DFT results

HISS predicts that Zr3SiSe (Cmcm) has a calculated bandgap energy of 0.00 eV.
HSEsol predicts that Zr2Co2Ag (Immm) (+1.5% biaxial strain in the (001) plane) has an electronic density of states near the Fermi level (within about 0.2 eV) of 0.454 states/eV per atom, a spin polarisation near the Fermi level of -8.92 %, a largest single-site spin moment (m_max) of 1.470 μ_B, an E_strain of 3.021 meV per atom and an average in-plane stress (tensile positive) of 2.081 GPa.
DFT-PBEsol gives ordered In1.5Ga0.5BSb3 (P3m1) an average volume per atom of 27.7 Å^3/atom.
DFT-r2SCAN gives ordered In0.25Ga0.75P (P3m1) ((10-10)-plane biaxial strain: -1.2%) a lattice parameter c of 12.82 Å, a ρ_calc of 4.381 g cm⁻³, a mean nearest-neighbor separation of 2.366 Å, a distance from gallium to the closest atom in its first coordination shell of 2.335 Å, a distance from gallium to the furthest atom in its first coordination sphere of 2.390 Å and an ε⊥ (normal to the (10-10) plane) of 0.717 %.